WC gives Sb substituting for In (site 1 of 2) in monoclinic InVO4 in C2/m (1 in 4) (remark: doubtful: it includes the strain energy of another functional's geometry) an energy of substitution of 1.4 eV.

r2SCAN+D3(BJ) predicts that the (100) face of CuSr₂Ge₂O₇ in P-42₁m (film thickness 12.4 Å) has an E_vac − E_CBM of 3.7 eV.